Computed values

At the HSE06 hybrid DFT level, a F dopant on an O site (6-fold site) in hexagonal gadolinium oxide (P-3m1, no. 164) (1 out of 18) (remark: doubtful) shows a total spin magnetic moment of the cell of 84.02 μ_B and a largest local magnetic moment (spin contribution) of 6.849 μ_B.

At the AM05 level, trigonal Ir2HgO6 (P-31m, no. 162) shows a density of states N(E) averaged over approximately E_F ± 0.4 eV of 0.731 states/eV per atom and a largest local magnetic moment (spin contribution) of 0.000 μ_B.

According to HSE06 hybrid DFT, hexagonal Hf4C2AsS (P-6m2, no. 187) has a computed energy gap of 0.0 eV.

According to r2SCAN meta-GGA, the (100) tetragonal SrPd2P4 surface (I4/mmm, no. 139) (thickness t = 6.9 Å) (remark: doubtful) has a workfunction of 4.3 eV.